According to ωB97M-V/SMD//B3LYP-D4, HF-induced splitting of GeH₂(SiH₃)-SiH₃ (SiGe model cluster) at its Ge–Si bond with H₃O⁺ as co-reactant under aqueous conditions (explicit solvation +3 H2O, 1 M etchant, components pre-bound, dissociative mechanism) (remark: this method missed its lab check; no saddle was found, so a constrained structure stands in for it) has an electronic energy of the second transition state relative to the separated reactants (Ge-F forms and 2 H transfers) of 88.5 kJ/mol.

According to ωB97M-V/SMD//B3LYP-D4, Si–H cleavage of SiH₂(OH)-H by F⁻ (in water) (3 additional explicit H₂O, etchant at 1 mol L⁻¹, associative reaction path) (remark: this method missed its lab check; no saddle was found, so a constrained structure stands in for it) has an electronic energy ΔE of the second TS (rupture of the Si–H bond) measured from the separated reactants of 26.2 kJ mol⁻¹.

At the ωB97M-V/SMD//B3LYP-D4 level, the aqueous cleavage of the Ge-Ge bond of Ge(GeH3)(OH)2-GeH3 (a cluster model of germanium) by HF2⁻ (no further explicit waters, etchant at 1 mol/L, associative path) (remark: this method missed its lab check; the vibrations don't confirm a saddle; with so few waters the separated reactants lie too high, so the etchant seems too reactive) shows a relative electronic energy of TS2 (Ge–Ge scission, separated reactants = 0) of 58.5 kJ mol⁻¹.